First-principles data

LaAuTeS (R-3m) by r2SCAN+SOC (remark: The undoped crystal's own electrons and holes change the coefficient by 10 μV/K or more up to 10¹⁹ per cm³ at 300 K, up to 10²⁰ at 600 K and up to 10²⁰ at 900 K, and the second set's often at heavier doping and lower temperature too. Those values, of which some even have their sign reversed, hang on the gap, and on giving electrons and holes the same relaxation time. r2SCAN can close a real gap) => thermopower S (undoped, T = 300 K) -32 uV/K, thermopower S (undoped, T = 600 K) -42 uV/K, thermopower S (undoped, T = 900 K) -33 uV/K
CaBi2Ta2O9 (Cmc21) by DFT (r2SCAN) => largest longitudinal piezoelectric stress constant 4.86 C m⁻², highest longitudinal piezoelectric charge constant d 25.6 pC/N, max. piezo charge constant d (shear mode) 48.0 pC/N, magnitude of the piezoelectric charge constant under hydrostatic pressure 30.3 pC/N, largest longitudinal open-circuit electric field per unit uniaxial stress 40.7 mV m/N, largest squared electromechanical coupling coefficient for thickness vibration 19.4 %